Calculated properties

1. free-standing (100) slab of polar orthorhombic (Pca21) Hf$_{0.5}$Zr$_{0.5}$O$_2$ with 6 cation layers, polar axis c, Hf and Zr in alternate planes, 1×2 cell, bare, doped with 1 La for Hf and 1 interstitial H per 51 Å² cell, dopants in the middle layers: r2SCAN+rVV10 (remark: not checked against measurements) ΔE$_{sol}$ (host + hexagonal La$_2$O$_3$ + H$_2$O → doped host + monoclinic HfO$_2$) 0.587 eV per La
2. the gas-phase dissociative ionization e⁻ + SiEt2 → SiEt⁺ + C2H5 + 2 e⁻: PBE0-D3(BJ)//ωB97X-D3(BJ) (remark: not checked against measurements) thermochemical threshold at 0 K 9.66 eV
3. intermediate in the aqueous cleavage of the Si-H bond of SiH(SiH3)2-H (a cluster model of silicon) by HF2⁻, 2 further explicit waters, etchant at 1 mol/L, associative path; at this point: adduct: B3LYP-D4/C-PCM Si–H(leaving group) distance 1.566 Å, new Si–F bond length 1.954 Å, angle between the newly formed bond and the leaving-group bond 178 degrees
4. Al in place of one Si atom 0.7 Å below the Si/Ti-terminated TiSi(210) surface, axes b < c < a: rev-vdW-DF2 (remark: this method missed its lab check on pure metals) Al_Si defect formation energy with chemical potentials from solid Al and solid Si 1.02 eV, impurity segregation energy, E(this site) − E(same site type 5.0 Å deep) 0.09 eV
5. CH$_2$NH(ads) on W(110): rev-vdW-DF2 shortest C-W distance (adsorbate C, surface W) 2.27 Å, shortest H-W distance (adsorbate H, surface W) 2.08 Å, shortest N-W distance (adsorbate N, surface W) 2.12 Å, max. C-H bond length (adsorbate) 1.16 Å, C-N bond length of the adsorbed species 1.47 Å, N-H bond length of the adsorbed species 1.02 Å
6. neutral In–P bond hydrolysis in In(OH)$_2$(H$_2$O)–PH$_2$ (InP cluster model) in water, neat H₂O, hydrolytic route, 2 added explicit H₂O: DLPNO-CCSD(T)/CBS//B3LYP-D4 plus ωB97M-V/SMD solvation (remark: this method missed its lab check; the metal has fewer neighbors than in many solids, so may react far more easily than its film; the metal may hold too few waters; ωB97M-V's barriers on metals are below measured ones) ΔG‡(25 °C, largest rise from reactants or any earlier minimum) 100.7 kJ/mol, log10 k (Eyring, per bond, k in s⁻¹, 25 °C, pure water) -4.8
7. fluorite calcium fluoride, oxygen-for-fluorine substitution (OF), Δμ$_i$ = 0 for all elements, relative to the elemental phases: rev-vdW-DF2 with HSE06 band edges (remark: not checked against measurements) ΔH$_f$ (E$_F$ = E$_{VBM}$ + E$_g$/2) 3.44 eV, favored charge state for the Fermi level at the gap center -1 e
8. a-HfO$_2$/1L-WS$_2$ heterostructure, S atom (bonded to 3 W at 2.39 to 2.40 Å; 1.6 Å into the monolayer WS2 from the interface) in a stack: HSE06 on HSE06+D3(BJ) geometries (remark: one small model of the interface) S IAO charge (ground state) -0.21 e
9. the aqueous reaction H2O2 + H10OSi5 (SMILES O[SiH]1[SiH2][SiH2][SiH2][SiH2]1) → H2O + H10O2Si5 (SMILES O[SiH]1O[SiH2][SiH2][SiH2][SiH2]1), undissociated molecules at 1 mol/L in pure water, no explicit solvent: ωB97M-V/C-PCM//B3LYP-D4 (remark: checked against only a few measurements) Gibbs free energy of reaction at 25 °C -526.8 kJ/mol
10. bare Mo(110) slab, reaction [C5HF6O2]* + Mo(CO)6 → [C5HF6O2]Mo(CO)5* + CO at a full inhibitor layer of hexafluoroacetylacetone (enol) (bound by Hhfac → C5HO2F6* + ½ H2; 2.6 per nm²), 1.54 nm² supercell, gas pressure 10 Pa: transition-state theory on r2SCAN+rVV10 (remark: not checked against measurements; a higher saddle may lie on the way; an unconfirmed saddle; with estimated vibrations) log10 of the prefactor of the reaction from the adsorbed state in s⁻¹ at 250 °C 10.4, log10 of the surface reaction rate constant relative to the adsorbed state, k in s⁻¹, T = 250 °C -22.5
11. H diffusion into the Rh(111) surface, 1.8 × 10¹⁴ H atoms/cm², from the preferred adsorption site to the preferred site up to 2.15 Å below the surface: rev-vdW-DF2 overall electronic energy barrier (w/o ZPVE) 0.79 eV, ZPE correction to E$_a$ 0.02 eV, rate prefactor ν at 300 °C 8.4e+12 s⁻¹
12. a-In–Ga–Zn–O with cation ratio In:Ga:Zn = 1:1:2, Zn atom (bonded to 3 O; 3.07 Å from the defect) at an O vacancy (charge +2; the missing O was bonded to 1 In and 2 Ga; nearest metals In at 2.2 Å, Ga at 3.0 Å, Ga at 3.0 Å, Zn at 3.1 Å and Ga at 3.4 Å): DFT-r2SCAN (remark: such values missed their lab check; a learned potential made the glass) ⁶⁷Zn NQCC (C_Q) 53.0 MHz, electric field gradient asymmetry parameter 0.16